Relaxed structures from a DFT study of Pt on Rh's site at the 1/2⟨110⟩ edge dislocation in Rh (Fm-3m)

They can include metastable forms and reference structures, such as a clean host or a free molecule. Learned potentials proposed many of the starting structures, and made any amorphous part.

The defect in the perfect supercell (PtRh287), relaxed in PBEsol with the first 48 atoms held:
288
Lattice="21.3903 0 0 10.6951 19.6482 0 0 0 9.2623" pbc="T T T"
Rh 5.348 6.549 0
Rh 8.021 6.549 0
Rh 10.695 6.549 0
Rh 13.369 6.549 0
Rh 9.358 2.183 0.772
Rh 17.38 8.733 0.772
Rh 20.053 8.733 0.772
Rh 22.727 8.733 0.772
Rh 20.053 15.282 0.772
Rh 8.021 4.366 1.544
Rh 10.695 4.366 1.544
Rh 18.717 10.916 1.544
Rh 21.39 10.916 1.544
Rh 9.358 0 2.316
Rh 6.685 6.549 2.316
Rh 9.358 6.549 2.316
Rh 12.032 6.549 2.316
Rh 20.053 13.099 2.316
Rh 16.043 8.733 3.087
Rh 18.717 8.733 3.087
Rh 21.39 8.733 3.087
Rh 24.064 8.733 3.087
Rh 9.358 4.366 3.859
Rh 20.053 10.916 3.859
Rh 5.348 6.549 4.631
Rh 8.021 6.549 4.631
Rh 10.695 6.549 4.631
Rh 13.369 6.549 4.631
Rh 9.358 2.183 5.403
Rh 17.38 8.733 5.403
Rh 20.053 8.733 5.403
Rh 22.727 8.733 5.403
Rh 20.053 15.282 5.403
Rh 8.021 4.366 6.175
Rh 10.695 4.366 6.175
Rh 18.717 10.916 6.175
Rh 21.39 10.916 6.175
Rh 9.358 0 6.947
Rh 6.685 6.549 6.947
Rh 9.358 6.549 6.947
Rh 12.032 6.549 6.947
Rh 20.053 13.099 6.947
Rh 16.043 8.733 7.719
Rh 18.717 8.733 7.719
Rh 21.39 8.733 7.719
Rh 24.064 8.733 7.719
Rh 9.358 4.366 8.49
Rh 20.053 10.916 8.49
Rh 0.009 0.015 0.004
Rh 2.678 0.002 0
Rh 5.349 0.001 0
Rh 8.021 0 0
Rh 10.695 0 0
Rh 13.367 0 0
Rh 16.039 0.002 0
Rh 18.708 0.015 0.004
Rh 16.043 6.55 0
Rh 24.064 6.55 0
Rh 18.716 6.55 -0.001
Rh 21.39 6.55 -0.001
Rh 8.021 13.095 0.001
Rh 10.696 13.095 0
Rh 13.37 13.098 0
Rh 16.043 13.098 0
Rh 18.717 13.099 0
Rh 21.39 13.099 0
Rh 24.063 13.099 0
Rh 26.737 13.098 0
Rh 1.337 2.184 0.771
Rh 4.012 2.184 0.772
Rh 6.685 2.183 0.772
Rh 12.032 2.183 0.772
Rh 14.705 2.184 0.772
Rh 17.379 2.184 0.771
Rh 20.054 2.188 0.772
Rh 6.684 8.732 0.772
Rh 9.358 8.732 0.772
Rh 12.032 8.732 0.772
Rh 14.706 8.732 0.772
Rh 25.401 8.733 0.772
Rh 9.358 15.267 0.781
Rh 12.035 15.28 0.772
Rh 14.707 15.281 0.772
Rh 17.38 15.282 0.772
Rh 22.726 15.282 0.772
Rh 25.399 15.281 0.772
Rh 28.073 15.28 0.772
Rh 2.674 4.367 1.543
Rh 5.348 4.367 1.544
Rh 13.369 4.367 1.544
Rh 16.043 4.367 1.543
Rh 18.716 4.368 1.544
Rh 21.391 4.368 1.544
Rh 8.021 10.914 1.544
Rh 10.695 10.914 1.544
Rh 13.369 10.915 1.544
Rh 16.043 10.916 1.544
Rh 24.064 10.916 1.544
Rh 26.737 10.915 1.544
Rh 13.373 17.465 1.545
Rh 16.044 17.465 1.544
Rh 18.717 17.465 1.544
Rh 21.39 17.465 1.544
Rh 24.062 17.465 1.544
Rh 26.734 17.465 1.546
Rh 10.705 17.465 1.557
Rh 29.403 17.465 1.557
Rh 1.34 0.002 2.316
Rh 4.013 0.001 2.316
Rh 6.685 0 2.316
Rh 12.031 0 2.316
Rh 14.704 0.001 2.316
Rh 17.376 0.002 2.316
Rh 20.054 0.002 2.315
Rh 4.011 6.55 2.316
Rh 14.705 6.55 2.316
Rh 17.379 6.55 2.315
Rh 20.053 6.551 2.314
Rh 22.728 6.55 2.315
Rh 9.358 13.098 2.315
Rh 12.033 13.097 2.316
Rh 14.706 13.098 2.316
Rh 17.38 13.099 2.316
Rh 22.727 13.099 2.316
Rh 25.4 13.098 2.316
Rh 28.074 13.097 2.316
Rh 2.675 2.184 3.087
Rh 5.348 2.183 3.087
Rh 8.021 2.183 3.088
Rh 10.695 2.183 3.087
Rh 13.368 2.184 3.087
Rh 16.042 2.185 3.087
Rh 18.716 2.185 3.087
Rh 21.391 2.186 3.087
Rh 5.347 8.732 3.088
Rh 8.021 8.732 3.088
Rh 10.695 8.732 3.088
Rh 13.369 8.732 3.088
Rh 10.697 15.279 3.089
Rh 13.371 15.281 3.087
Rh 16.044 15.281 3.087
Rh 18.717 15.282 3.087
Rh 21.39 15.282 3.087
Rh 24.063 15.281 3.087
Rh 26.736 15.281 3.087
Rh 29.411 15.279 3.089
Rh 4.011 4.367 3.859
Rh 6.684 4.366 3.859
Rh 12.032 4.366 3.859
Rh 14.706 4.367 3.859
Rh 17.379 4.368 3.859
Rh 20.053 4.367 3.859
Rh 22.728 4.368 3.859
Rh 6.684 10.914 3.859
Rh 9.358 10.915 3.859
Rh 12.033 10.914 3.859
Rh 14.706 10.915 3.86
Rh 17.38 10.916 3.859
Rh 22.727 10.916 3.859
Rh 25.401 10.915 3.86
Rh 12.033 17.465 3.859
Rh 14.708 17.465 3.859
Rh 17.38 17.465 3.859
Rh 20.053 17.465 3.859
Rh 22.727 17.465 3.859
Rh 25.399 17.465 3.859
Rh 28.074 17.465 3.859
Rh 30.749 17.465 3.859
Rh 0.001 0.003 4.628
Rh 2.676 0.001 4.631
Rh 5.348 0 4.631
Rh 8.021 0 4.631
Rh 10.694 0 4.631
Rh 13.368 0 4.631
Rh 16.041 0.001 4.631
Rh 18.715 0.002 4.628
Rh 16.043 6.55 4.631
Rh 24.064 6.55 4.631
Rh 18.717 6.55 4.63
Rh 21.39 6.55 4.63
Rh 8.021 13.097 4.631
Rh 10.696 13.097 4.631
Rh 13.37 13.097 4.631
Rh 16.043 13.098 4.631
Rh 18.716 13.099 4.631
Rh 21.39 13.099 4.631
Rh 24.063 13.098 4.631
Rh 26.737 13.097 4.631
Rh 1.338 2.185 5.402
Rh 4.011 2.184 5.402
Rh 6.685 2.183 5.403
Rh 12.031 2.183 5.403
Rh 14.705 2.184 5.402
Rh 17.378 2.185 5.402
Rh 20.053 2.184 5.402
Rh 6.684 8.732 5.403
Rh 9.358 8.731 5.404
Rh 12.032 8.732 5.403
Rh 14.706 8.732 5.403
Rh 25.4 8.732 5.403
Rh 9.358 15.279 5.402
Rh 12.035 15.28 5.401
Rh 14.708 15.281 5.402
Rh 17.38 15.282 5.403
Rh 22.726 15.282 5.403
Rh 25.399 15.281 5.402
Rh 28.071 15.28 5.401
Rh 2.674 4.367 6.174
Rh 5.348 4.366 6.175
Rh 13.369 4.366 6.175
Rh 16.042 4.367 6.174
Rh 18.716 4.368 6.174
Rh 21.39 4.368 6.174
Rh 8.021 10.914 6.175
Rh 10.695 10.914 6.175
Rh 13.369 10.915 6.175
Rh 16.043 10.915 6.175
Rh 24.064 10.915 6.175
Rh 26.738 10.915 6.175
Rh 10.704 17.465 6.16
Rh 13.373 17.465 6.172
Rh 16.044 17.465 6.174
Rh 18.717 17.465 6.175
Rh 21.39 17.465 6.175
Rh 24.062 17.465 6.175
Rh 26.734 17.465 6.173
Rh 29.402 17.465 6.16
Rh 1.339 0.002 6.945
Rh 4.012 0.001 6.946
Rh 6.685 0 6.947
Rh 12.031 0 6.947
Rh 14.704 0.001 6.946
Rh 17.377 0.002 6.945
Rh 20.053 0.015 6.936
Rh 4.011 6.549 6.947
Rh 14.706 6.55 6.947
Rh 17.38 6.55 6.946
Rh 20.053 6.55 6.946
Rh 22.727 6.55 6.946
Rh 9.358 13.094 6.946
Rh 12.032 13.098 6.947
Rh 14.707 13.098 6.947
Rh 17.38 13.099 6.947
Rh 22.727 13.099 6.947
Rh 25.4 13.098 6.947
Rh 28.074 13.098 6.947
Rh 2.675 2.184 7.718
Rh 5.348 2.183 7.718
Rh 8.021 2.183 7.719
Rh 10.695 2.183 7.719
Rh 13.368 2.183 7.718
Rh 16.041 2.184 7.718
Rh 18.716 2.187 7.717
Rh 21.391 2.187 7.717
Rh 5.347 8.732 7.719
Rh 8.021 8.732 7.719
Rh 10.695 8.732 7.719
Rh 13.369 8.732 7.719
Rh 10.704 15.267 7.714
Rh 13.373 15.28 7.717
Rh 16.044 15.282 7.718
Rh 18.717 15.282 7.719
Rh 21.39 15.282 7.718
Rh 24.062 15.281 7.719
Rh 26.734 15.28 7.718
Rh 29.403 15.267 7.714
Rh 4.011 4.367 8.49
Rh 6.684 4.366 8.49
Rh 12.032 4.366 8.491
Rh 14.705 4.367 8.49
Rh 17.379 4.368 8.49
Rh 20.053 4.369 8.49
Rh 22.728 4.368 8.49
Rh 6.684 10.914 8.491
Rh 9.358 10.913 8.491
Rh 12.033 10.914 8.491
Rh 14.707 10.915 8.491
Rh 17.38 10.916 8.491
Rh 22.727 10.916 8.491
Rh 25.401 10.915 8.491
Rh 12.05 17.465 8.49
Rh 14.708 17.465 8.49
Rh 17.38 17.465 8.49
Rh 20.053 17.465 8.491
Rh 22.727 17.465 8.49
Rh 25.399 17.465 8.49
Rh 28.056 17.465 8.49
Pt 30.749 17.465 8.49
